In8SeS4Te3 in Cmm2; DFT (PBEsol); lattice constant a: 6.761 Å; lattice constant b: 11.43 Å; lattice constant c: 11.21 Å; density: 5.782 g/cm³; mean distance to the nearest neighbour: 2.762 Å
CdSn5O6 in Cm, at 10 GPa; PBE+D3(BJ); lattice constant a: 9.918 Å; lattice constant b: 5.265 Å; lattice constant c: 6.803 Å; density: 7.575 g/cm³; mean distance to the nearest neighbour: 2.161 Å
Ta3V3Mn4Ge6 in P-62m; DFT (PBE); lattice constant a: 7.320 Å; lattice constant c: 4.987 Å
Hf5ZrCN5 in P3m1, at 8 GPa; DFT (PBE); lattice constant a: 3.205 Å; lattice constant c: 15.67 Å; density: 12.69 g/cm³; mean distance to the nearest neighbour: 2.256 Å; mean distance from the Zr site to its 6 nearest neighbours: 2.281 Å
Mg2AsCl in R3m, +1.5% uniaxial strain along [0001]; DFT (PBE); lattice constant a: 4.375 Å; lattice constant c: 20.02 Å; density: 2.386 g/cm³; mean distance to the nearest neighbour: 2.551 Å; shortest distance from As to its first shell of neighbours: 2.478 Å; longest distance from As to its first shell of neighbours: 2.542 Å
S in Pm-3m, +1.5% uniaxial strain along [111]; DFT (PBE) (remark: doubtful: the k-mesh, or the interpolation on it, may be too coarse); lattice constant a: 2.577 Å; density: 3.111 g/cm³; mean distance to the nearest neighbour: 2.577 Å; shortest distance from S to its first shell of neighbours: 2.577 Å; longest distance from S to its first shell of neighbours: 2.577 Å; mean transverse strain: -0.763 %; vs measured: unstrained S (rhombic α, Fddd): density 2.07 g/cm³ (293 K)
CsCl-type BeCo; DFT (PBEsol); lattice constant a: 2.576 Å; density: 6.603 g/cm³; mean distance to the nearest neighbour: 2.231 Å; vs measured: a = 2.611 Å (CsCl type (B2)), density 6.307 g/cm³ (X-ray density)
GaB2N2P in P3m1, at 16 GPa; DFT (PBEsol); lattice constant a: 2.933 Å; lattice constant c: 7.286 Å; density: 4.599 g/cm³; mean distance to the nearest neighbour: 1.711 Å; shortest distance from N to its first shell of neighbours: 1.531 Å; longest distance from N to its first shell of neighbours: 1.915 Å
Tm2NdCo9Ga6 in P6/mmm; DFT (PBE); lattice constant a: 8.991 Å; lattice constant c: 3.824 Å
Zn2SSe in P3m1, -1% uniaxial strain along [11-20]; DFT (PBE); lattice constant a: 3.950 Å; lattice constant c: 6.495 Å; density: 4.607 g/cm³; mean distance to the nearest neighbour: 2.388 Å; shortest distance from Zn to its first shell of neighbours: 2.359 Å; longest distance from Zn to its first shell of neighbours: 2.488 Å
ScInAl2O6 in R3, +1% biaxial strain in the (11-20) plane; DFT (PBEsol); lattice constant a: 5.135 Å; lattice constant c: 13.39 Å; density: 5.089 g/cm³; mean distance to the nearest neighbour: 1.927 Å; shortest distance from Sc to its first shell of neighbours: 2.056 Å; longest distance from Sc to its first shell of neighbours: 2.198 Å
AgCuS in P4/nmm, at 8 GPa; DFT (PBEsol); lattice constant a: 3.807 Å; lattice constant c: 5.956 Å; density: 7.828 g/cm³; mean distance to the nearest neighbour: 2.428 Å; shortest distance from Ag to its first shell of neighbours: 2.501 Å; longest distance from Ag to its first shell of neighbours: 2.766 Å; vs measured: AgCuS (stromeyerite, Cmcm) at ambient pressure: density 6.26 g/cm³ (from X-ray cell)